DFT results

formula	system	method	result
the product complex of the gas-phase ligand exchange Ir(acac)(CO)2 + SiCl4 → IrCl(CO)2 + SiCl3OC(CH3)(CHC(CH3)(O))	singlet; acac: acetylacetonate	ωB97X-D3(BJ)	length of the Ir–O bond that is cleaved in the reaction 3.47 Å; Mayer bond order of the reaction's scissile Ir–O bond 0.00; length of the Si–Cl bond that is cleaved in the reaction 2.53 Å; Mayer bond order of the reaction's scissile Si–Cl bond 0.48; Ir–Cl distance (bond formed in the reaction) 2.36 Å; Ir-Cl Mayer bond order (bond formed by the reaction) 0.54
intermediate of the gas-phase ligand exchange Ir(acac)(CO)2 + BCl3 → IrCl(CO)2 + BCl2OC(CH3)(CHC(CH3)(O))	singlet, with both the old and the new bonds; acac: acetylacetonate	ωB97X-D3(BJ)	length of the Ir–O bond that is cleaved in the reaction 2.09 Å; Mayer bond order of the reaction's scissile Ir–O bond 0.33; length of the B–Cl bond that is cleaved in the reaction 2.04 Å; Mayer bond order of the reaction's scissile B–Cl bond 0.74; Ir–Cl distance (bond formed in the reaction) 2.39 Å; Ir-Cl Mayer bond order (bond formed by the reaction) 0.49
gas-phase protolysis Ir(acac)(CO)2 + HCl → IrCl(CO)2 + Hacac	Hacac: acetylacetone (enol), acac: acetylacetonate	ωB97X-D3(BJ)	distance between the Ir and O atoms of the reacting bond in the first reactant 2.04 Å; first-reactant Mayer bond order for the Ir–O bond that undergoes reaction 0.94; Ir partial charge in the first reactant (Hirshfeld scheme) 0.09 e; second reactant's reacting H–Cl bond length 1.28 Å; second-reactant Mayer bond order for the H–Cl bond that undergoes reaction 0.99
gas-phase oxygen transfer Ir(acac)(CO) + N2O → IrO(acac)(CO) + N2	acac: acetylacetonate	ωB97X-D3(BJ)	d(Ir–O) of the new bond in the first product 1.77 Å; Mayer bond order of the first product's new iridium–oxygen bond 1.67; Hirshfeld stockholder charge on the first product's iridium atom 0.23 e